Calculated properties

r²SCAN predicts that ZrV<sub>2</sub>O<sub>6</sub>Cl<sub>2</sub> in P-3m1 (remark: without LO-TO splitting) has a top optical phonon of 1009 cm⁻¹.
r2SCAN+rVV10 predicts that wurtzite MgSe in P63mc (remark: without LO-TO splitting) has a top optical phonon of 299 cm⁻¹.
r2SCAN+rVV10 gives caesium hafnium iodide (Cs<sub>2</sub>HfI<sub>6</sub>) in Fm-3m (remark: without LO-TO splitting) a top optical phonon of 154 cm⁻¹.
r2SCAN+rVV10 gives Rb2MoSe4 in Pnma (remark: without LO-TO splitting) a top optical phonon of 362 cm⁻¹.
r²SCAN gives Mg2TiSiO6 in R3 (remark: without LO-TO splitting) a top optical phonon of 739 cm⁻¹.
r²SCAN gives ZnTi<sub>2</sub>SnO<sub>6</sub> in P-3 (remark: without LO-TO splitting) a top optical phonon of 758 cm⁻¹.
r²SCAN predicts that NaBaTeF in P4/nmm (remark: without LO-TO splitting) has a top optical phonon of 263 cm⁻¹.
r²SCAN gives TlAsTe<sub>2</sub> in P2/c (remark: without LO-TO splitting) a top optical phonon of 170 cm⁻¹.
r²SCAN predicts that half-Heusler ThRhSb (remark: without LO-TO splitting) has a top optical phonon of 149 cm⁻¹.
r²SCAN gives CaB2O4 in C2 (remark: without LO-TO splitting) a top optical phonon of 1497 cm⁻¹.
r²SCAN gives La<sub>2</sub>CdO<sub>2</sub>Se<sub>2</sub> in P4<sub>2</sub>/nmc (remark: without LO-TO splitting) a top optical phonon of 536 cm⁻¹.
r²SCAN gives KNa<sub>2</sub>B<sub>3</sub>O<sub>6</sub> in P2<sub>1</sub>/c (remark: without LO-TO splitting) a top optical phonon of 1565 cm⁻¹.